At the r2SCAN level, a (11-20)-oriented surface of Hf2NbMoC4 (#160) (8.0 Å film) shows a mean density of states in a window of roughly ±0.2 eV centred on EF of 0.326 states/eV per atom.
At the SG4 level, a (001) slab of Ca2PtAs2 (about 10 Å thick (on the ordered crystal's own axes), with Sb for the outermost As) shows a mean density of states in a window of roughly ±0.2 eV centred on EF of 0.500 states/eV per atom.
According to HSEsol, a (100)-oriented surface of MgMnP (#129) (9.3 Å film) has a mean density of states in a window of roughly ±0.2 eV centred on EF of 0.210 states/eV per atom, a spin polarization near the Fermi level of -39.26 % and a maximum atom-resolved spin moment of 3.949 μ_B.
At the HISS+SOC level, the (11-20) surface of TiTaZnC (R3m) (4.6 Å film) shows a mean density of states in a window of roughly ±0.2 eV centred on EF of 0.479 states/eV per atom.
At the r2SCAN level, the (001) surface of PuSi (Pnma) (8.4 Å film) shows a mean density of states in a window of roughly ±0.2 eV centred on EF of 0.956 states/eV per atom, a spin polarization near the Fermi level of 72.07 % and a maximum atom-resolved spin moment of 5.564 μ_B.
At the PBEsol level, a (11-20)-oriented surface of RuCoPbO6 (#149) (10.1 Å film) shows a mean density of states in a window of roughly ±0.2 eV centred on EF of 0.335 states/eV per atom, a spin polarization near the Fermi level of -16.67 % and a maximum atom-resolved spin moment of 1.602 μ_B.
At the r2SCAN+D3(BJ) level, Cu2P (#225) shows a mean density of states in a window of roughly ±0.2 eV centred on EF of 0.374 states/eV per atom and a mean Fermi velocity ⟨vF⟩ of 8.061 10⁵ m/s.
According to MVS, a (001)-oriented surface of Ni4Al (#87) (3.5 Å film) has a mean density of states in a window of roughly ±0.2 eV centred on EF of 1.500 states/eV per atom.